Calculated properties

* zincblende gallium arsenide (space group F-43m, no. 216): r2SCAN + Boltzmann transport (3- and 4-phonon scattering) (remark: only informally compared with measurements) lattice thermal conductivity at 300 K without isotope scattering 43.6 W/m-K
* amorphous InGaZnO4 (a-InGaZnO4), In atom (bonded to 6 O; 2.54 Å from the defect) at interstitial H (charge +1; as a hydroxyl; nearest metals In at 2.5 Å, In at 2.7 Å, Ga at 2.7 Å, Ga at 2.9 Å and In at 3.1 Å): r2SCAN meta-GGA (remark: such values missed their lab check, which had only other elements; a learned potential made the glass) C_Q (e²qQ/h) of ¹¹⁵In 110 MHz, electric field gradient asymmetry parameter 0.82
* interstitial N in a stack of orthorhombic Hf0.5Zr0.5O2 between W(001) electrodes with 6.0 more O per nm², 7.5×10¹³ cm⁻² in the outer plane of the electrode at interface 1: r2SCAN meta-GGA (remark: one site in one model) length of the shortest bond formed by the N atom, with W 1.9 Å, Bader partial charge of N -1.50 e
* gaseous Ag(C2H4), name: (ethylene)silver: ωB97X-D3(BJ) distance from the silver centre to a ligand carbon atom 2.838 Å
* the reaction Ru(PF2)(PF3)* → Ru(PF2)* + PF3* on Ru(0001): r2SCAN+rVV10//rev-vdW-DF2 (remark: the same calculation in rev-vdW-DF2 missed its lab check) forward barrier E_a,fwd, referenced to the adsorbed reactant 0.44 eV
* gas-phase DEA channel MoF5(NCO) + e⁻ → MoF5 + NCO⁻: B2GP-PLYP-D3(BJ)//ωB97X-D3(BJ) (remark: not checked against measurements) thermodynamic threshold (T = 0 K) -0.87 eV
* m-zirconium dioxide, H_i defect, charge +1, atom: O with 1 H at 0.98 Å, 3 Zr at 2.21 to 2.30 Å and 1 O at 2.61 Å, 1.0 Å from the defect: PBEsol ΔSCF on r2SCAN geometries (remark: such values missed their lab check; r2SCAN's shift here is over 25% off that measured for like bonds) ΔE_B(O 1s) relative to the same site in the perfect lattice 2.23 eV, O 1s core-level shift with respect to the site-averaged pristine bulk value 2.00 eV
* SiBr4 adsorbed on Si(100)-(2×1), with one OH and one H on each dimer, and every OH on the same side of the row, coverage 0.85 per nm², intact: RPBE-D3//r2SCAN+rVV10 (remark: not checked against measurements) electronic adsorption energy ΔE_ads, exothermic negative -0.47 eV
* a-TiO2 slab with 4.1 surface OH per nm², reaction O-H* + Hf(NMe2)4 → O-Hf(NMe2)3* + HNMe2 (Hf(NMe2)4 = tetrakis(dimethylamido)hafnium) at a full inhibitor layer of trimethoxy(propyl)silane (bound by Si(nPr)(OMe)3 + H* → SiC5H13O2* + CH4O; 2.0 per nm²), 1.46 nm² supercell, gas pressure 10 Pa: transition-state theory on HSE06-D3(BJ)//r2SCAN+rVV10 (remark: not checked against measurements; from a constrained structure, not a true saddle; one patch of a glass that a learned potential made; other bonds change too; the top may be a constrained point on the way into the layer; with estimated vibrations) Arrhenius parameter E_a for the rate constant from the adsorbed state at 250 °C 0.78 eV, decadic logarithm of the rate coefficient in s⁻¹ for reaction out of the adsorbed state at 250 °C 1.8, log10 of the rate constant of the reverse reaction in s⁻¹ at 250 °C 0.3, log10 of the reaction probability at 250 °C -9.1
* the gas-phase reaction CaEt2 → CaHEt + C2H4: ωB97M-V//PBE0-D3(BJ) (remark: not checked against measurements) ΔH_298K for the reaction 84.3 kJ mol⁻¹, ΔG_rxn at 298 K and 1 bar 42 kJ mol⁻¹, ΔG_rxn at 500 K and 1 bar 10 kJ mol⁻¹, ΔG_rxn at 700 K and 1 bar -22 kJ mol⁻¹
* amorphous Ga-Zn mixed oxide with a molar Ga-to-Zn ratio of 2:1, O atom (neighbours Ga at 1.85 Å (which has 4 O), Ga at 1.92 Å (4 O), Ga at 1.96 Å (5 O); 2.21 Å from the defect) at an O vacancy (charge +2; the missing O was bonded to 3 Ga; nearest metals Ga at 2.0 Å, Ga at 2.2 Å, Ga at 2.4 Å, Zn at 3.1 Å and Ga at 3.1 Å): LAK on r2SCAN geometries (remark: such values missed their lab check; a learned potential made the glass) C_Q(¹⁷O) 5.54 MHz, electric field gradient asymmetry parameter 0.13
* In-Ga-Zn oxide (amorphous, 1:2:1 metal atomic ratio), Ga atom (bonded to 4 O; 3.63 Å from the defect) at an O vacancy (charge 0; the missing O was bonded to 1 In, 2 Ga and 1 Zn; nearest metals In at 1.4 Å, Ga at 1.8 Å, Zn at 2.5 Å, Ga at 2.5 Å and Ga at 3.5 Å): HSE06 on r2SCAN geometries (remark: such values missed their lab check; a learned potential made the glass; the sign means little, as η is near 1) ⁷¹Ga C_Q 10.7 MHz